{"formula": "Si(100)-(2×1), with one H on each dimer atom", "case": "band of the Ru-C stretch of CH bonded to two C and Ru (the higher in wavenumber of 2 such; one mode per cell) at the reacting site after the step Si-H* + RuCp2 → Si-Ru(C5H5)* + CpH, 1.2 nm² cell", "xc": "r2SCAN+rVV10", "remark": "the product may have lower forms", "bond length averaged over the stretching bonds [angstrom]": 2.167, "longitudinal interatomic force constant (Cartesian IFC) of the bond [eV/Å²]": 6.9, "share of the assigned vibration in the band [%]": 64}
{"formula": "β-Si3N4(0001) with surface densities of 6.0 nm⁻² for NH2 and 6.0 nm⁻² for NH", "case": "band of the symmetric N-H stretch of weakly hydrogen-bonded NH2 bonded to Si (2 modes per cell) at the reacting site before the step N-H* + SiMe3Cl → N-SiMe2Cl* + CH4, 1.5 nm² supercell", "xc": "r2SCAN+rVV10", "bond length averaged over the stretching bonds [angstrom]": 1.011, "longitudinal interatomic force constant (Cartesian IFC) of the bond [eV/Å²]": 41.9, "hydrogen-bonded H···N separation [angstrom]": 2.24}
{"formula": "a-SiO2 surface at a coverage of 4.1 OH/nm²", "case": "band of the Si-O stretch of OH bonded to Si (mixed with the motion of the slab's own bonds; the lower in wavenumber of 2 such; one mode per cell) at the reacting site before the step O-H* + O-SiMe2(NMe2)* → (O)2SiMe2* + HNMe2 (earlier: SiMe2(NMe2)2 binds at O-H and loses NMe2 as HNMe2), 1.5 nm² supercell", "xc": "r2SCAN+rVV10", "remark": "one small patch, and a learned potential made the glass", "bond length averaged over the stretching bonds [angstrom]": 1.630, "longitudinal interatomic force constant (Cartesian IFC) of the bond [eV/Å²]": 25.8, "share of the assigned vibration in the band [%]": 71}
{"formula": "hydroxylated (001) surface of monoclinic HfO2 with 7.6 bridging OH groups per nm²", "case": "band of the O-H stretch of hydrogen-bonded OH bonded to two Hf (2 modes per cell) at the reacting site before the step O-H* + SiMe3(NMe2) → O-SiMe3* + HNMe2, 1.1 nm² supercell", "xc": "r2SCAN+rVV10", "bond length averaged over the stretching bonds [angstrom]": 0.981, "longitudinal interatomic force constant (Cartesian IFC) of the bond [eV/Å²]": 40.7, "hydrogen-bonded H···O separation [angstrom]": 1.96}
{"formula": "pristine Mo(110)", "case": "band of the Ti-Cl stretch of Cl bonded to Mo and Ti (one mode per cell) at the reacting site after the step TiCl4 → TiCl3* + Cl*, 1.1 nm² supercell", "xc": "rev-vdW-DF2", "remark": "the product may have lower forms", "bond length averaged over the stretching bonds [angstrom]": 2.326}
{"formula": "pristine Ru(0001)", "case": "band of the Hf-Cl stretch of Cl bonded to Hf and Ru (2 modes per cell) at the reacting site after the step HfCl4 → HfCl3* + Cl*, 1.0 nm² supercell", "xc": "r2SCAN+rVV10", "remark": "the product may have lower forms", "bond length averaged over the stretching bonds [angstrom]": 2.405, "longitudinal interatomic force constant (Cartesian IFC) of the bond [eV/Å²]": 9.5}
{"formula": "otherwise H-passivated Ge(001)-(2×1) surface", "case": "band of the Ge-Si stretch of SiH3 bonded to Ge (2 modes per cell) at the reacting site after the step Si2H6(g) → SiH3* + SiH3* (at the two atoms of one dimer (bare Ge and bare Ge)), 2.6 nm² supercell", "xc": "GGA-PBEsol", "remark": "the product may have lower forms", "bond length averaged over the stretching bonds [angstrom]": 2.383}
{"formula": "GaAs(110), with one OH on each top Ga and one H on each top As", "case": "band of the As-H stretch of AsH bonded to three Ga (6 modes per cell), 1.4 nm² cell", "xc": "rev-vdW-DF2", "bond length averaged over the stretching bonds [angstrom]": 1.521}